DFT results

* strontium bismuth oxide (Sr<sub>4</sub>Bi<sub>2</sub>O) (P2<sub>1</sub>/m, No. 11): rVV10 calculated energy separation between the highest filled and lowest empty states 0.020 eV
* tungsten germanide (WGe<sub>2</sub>) (I4/mmm, No. 139), (101) surface, slab thickness = 6.1 Å: LDA calculated band gap E<sub>g</sub> 0.00 eV
* aluminum telluride (Al<sub>2</sub>Te<sub>5</sub>) (C2/m, No. 12), Al-site Ge (Ge<sub>Al</sub>), 1 out of 10: M05 (remark: doubtful) calculated maximum gap around the Fermi energy 1.331 eV, calculated energy separation between the highest filled and lowest empty states 1.331 eV
* ordered In<sub>0.375</sub>Ga<sub>0.25</sub>Al<sub>0.375</sub>N (Cmm2, No. 35), neutral H interstitial defect (H<sub>i</sub>), 32-atom host supercell: r²SCAN greatest distance moved by any host atom 0.248 Å
* ordered IrIn<sub>0.2</sub>Al<sub>0.8</sub> (P4/mmm, No. 123), (101) surface, slab thickness = 8.8 Å: r²SCAN calculated band gap E<sub>g</sub> 0.00 eV
* Zr3RuO (Cmcm): GGA-PBEsol density of electronic states g(E) within roughly 0.2 eV on either side of the Fermi level 0.581 states/eV per atom, Hill-averaged shear modulus G<sub>H</sub> 75.08 GPa, E<sub>Hill</sub> 196.8 GPa, ν<sub>VRH</sub> 0.311, aggregate compressional wave velocity V<sub>P</sub> 5.862 km/s, shear sound speed (polycrystalline) 3.071 km/s
* In3Au4Sb3Bi2 (Cm), neutral Sb-on-In antisite (site 1 of 3), 36-atom cell, from the pure elements: PET-OMat-S (machine-learned potential) (remark: doubtful) defect formation enthalpy ΔH<sub>f</sub> 0.52 eV
* CaAsP<sub>2</sub> (P-1, No. 2), neutral Ca vacancy defect (Vac<sub>Ca</sub>), 32-atom host supercell, chemical potentials taken from the elemental phases: r²SCAN defect formation enthalpy ΔH<sub>f</sub> 4.00 eV